| compound | case | functional | remark | result |
|---|---|---|---|---|
| gaseous S3 | name: trisulfur | binary-encounter-Bethe (BEB) theory on Hartree-Fock orbitals with an ωB97M-V threshold | - | peak total electron-impact ionization cross section 10.4 Å² |
| 4H-SiC substrate with its polar faces covered by nitrided SiO2 | O atom (bonded to 3 Si at 1.82 to 1.86 Å; 4.2 Å from the defect's centre; 1.0 Å into the amorphous SiO2 from the interface at the Si face (0001) of 4H-SiC) at an O vacancy (charge +2; 3.0 Å into the amorphous SiO2 from the interface at the Si face (0001) of 4H-SiC) in a stack | HSE06 ΔSCF | atoms' shifts narrowly missed their lab check; one small model of the interface; not converged with the cell's size | core-level O 1s binding-energy shift (relative to the mean line inside the amorphous SiO2 without the defect) 2.02 eV |
| amorphous ZrO2 on amorphous Al2O3 | O atom (bonded to 2 Al at 1.77 to 1.83 Å and 1 Zr at 2.15 Å; 0.1 Å into the amorphous Al2O3 from the interface) in a stack | HSE06 | one small model of the interface | intrinsic-atomic-orbital (IAO) charge of O (ground state) -0.89 e |
| otherwise H-terminated Ge(001)-(2×1) | reaction PH3(g) → PH2* + H* (dissociative adsorption; PH2 goes to the Ge atom and H to the Sn atom) at the two atoms of one dimer (bare Ge and bare Sn), 2.56 nm² cell | r2SCAN+rVV10 | - | length of the new P-Ge bond in the product 2.34 Å; length of the new H-Sn bond in the product 1.72 Å |